Simulation summary

orthorhombic La3AcO4Cl4 (Pmm2, no. 25); DFT-r2SCAN; calculated direct gap E_g^dir: 4.63 eV; calculated E_g (with SOC): 4.57 eV
monoclinic Sr2IO5 (C2, no. 5); DFT-r2SCAN; calculated direct gap E_g^dir: 1.09 eV; calculated E_g (with SOC): 0.85 eV
tetragonal Pu2O2BrCl (P4mm, no. 99); DFT-HSE06; calculated direct gap E_g^dir: 2.63 eV
trigonal BiSF (P3m1, no. 156); DFT-HSE06; calculated direct gap E_g^dir: 2.19 eV; calculated E_g (with SOC): 1.49 eV; calculated E_g^dir (with SOC): 1.51 eV
monoclinic PbLa2Br8 (C2/m, no. 12); DFT-HSE06; calculated direct gap E_g^dir: 3.80 eV; calculated E_g (with SOC): 3.34 eV; calculated E_g^dir (with SOC): 3.38 eV
Bi3WO7 (C2); DFT-HSE06; calculated direct gap E_g^dir: 1.60 eV
hexagonal elpasolite Cs2NaCrF6; DFT-HSE06; calculated direct gap E_g^dir: 5.88 eV
patronite VS4 (C2/c); DFT-HSE06; calculated direct gap E_g^dir: 2.63 eV; vs measured: band gap = 1.0 eV (approximate)
In3AlF6 (Fm-3m); DFT-r2SCAN; calculated direct gap E_g^dir: 2.69 eV
Tl2NpI4Br2 (C2/m); DFT-HSE06; calculated direct gap E_g^dir: 2.35 eV
orthorhombic Fr3TiF6 (Immm, no. 71); DFT-HSE06; calculated direct gap E_g^dir: 2.67 eV; calculated E_g (with SOC): 2.63 eV
tetragonal CsCmS4 (P4/nbm, no. 125); r2SCAN+rVV10; calculated direct gap E_g^dir: 1.82 eV
triclinic K2Al2O(PO4)2 (P-1, no. 2); DFT-r2SCAN; calculated direct gap E_g^dir: 5.80 eV
monoclinic Na2Li2CeO4 (C2/m, no. 12); DFT-HSE06; calculated direct gap E_g^dir: 4.37 eV; calculated E_g (with SOC): 4.28 eV
orthorhombic Li4Br3Cl (Pmn21, no. 31); DFT-HSE06; calculated direct gap E_g^dir: 6.35 eV; calculated E_g (with SOC): 6.20 eV; calculated E_g^dir (with SOC): 6.20 eV
Rb2Ag2NpS4 (C2/m); DFT-HSE06; calculated direct gap E_g^dir: 1.97 eV